Calculated properties

[HSE06 (partly with r2SCAN force constants) + T-matrix and Boltzmann transport] rutile tin dioxide, Fe atom occupying a Sn lattice site (Fe_{Sn}), orientation-averaged, defect charge -1, spin moment 5 μ_B, neglecting scattering by free electrons and holes (remark: the same calculation in r2SCAN missed its lab check on dopants that give free carriers; the defect's scattering is probably a little low; leaves out scattering by the defect's spin or reorientation): critical defect concentration for a 10% drop in κ_L at 300 K = 1.3e+20 per cm³
[PBEsol (partly with r2SCAN force constants) + T-matrix and Boltzmann transport] ZnInGaO4 (R3m), V on Zn's site, ordered model, charge +3, no free-carrier scattering, averaged over directions (remark: the same calculation in r2SCAN missed its lab check on dopants that give free carriers; the defect's scattering is probably a little low; the real, disordered material conducts heat much less well): critical defect concentration for a 50% drop in κ_L at 300 K = 5.1e+20 per cm³
[PBEsol (partly with r2SCAN force constants) + T-matrix and Boltzmann transport] wurtzite AlN (P63mc), interstitial Au, charge +1, no free-carrier scattering, averaged over directions (remark: the same calculation in r2SCAN missed its lab check on dopants that give free carriers; the defect's scattering is probably a little low; rough, as an atom is too loosely held to be harmonic): critical defect concentration for a 10% drop in κ_L at 300 K = 1.4e+18 per cm³, critical defect concentration for a 50% drop in κ_L at 300 K = 2.4e+19 per cm³
[r2SCAN + T-matrix and Boltzmann transport] zinc-blende boron phosphide, Ti interstitial defect (Tiᵢ), +1 charge state with 3 unpaired e⁻, excluding scattering by free carriers (remark: this method missed its lab check on dopants that give free carriers; leaves out scattering by the defect's spin or reorientation): critical defect concentration for a 10% drop in κ_L at 300 K = 3.8e+18 per cm³, critical defect concentration for a 50% drop in κ_L at 300 K = 5.2e+19 per cm³